Computed values

* a-SiO<sub>2</sub> with a surface OH coverage of 4.1 per nm², reaction [C4H10O3P]* + Ru(chd)(CO)3 → [C4H10O3P]Ru(chd)(CO)2* + CO (Ru(chd)(CO)3 = tricarbonyl(1,3-cyclohexadiene)ruthenium) at a full inhibitor layer of butylphosphonic acid (bound by BuPO3H2 + OH* → PC4H10O3* + H2O; 3.4 per nm²), 1.45 nm² cell, gas at 10 Pa: transition-state theory on HSE06-D3(BJ)//r²SCAN+rVV10 (remark: not checked against measurements; from a constrained structure, not a true saddle; one patch of a glass that a learned potential made; the slab has a lower form; with estimated vibrations) log10 of net reaction events per site per second at 150 °C, disregarding competing reactions -14.8, log10 of net reaction events per site per second at 250 °C, disregarding competing reactions -12.0, log10 of net reaction events per site per second at 350 °C, disregarding competing reactions -10.1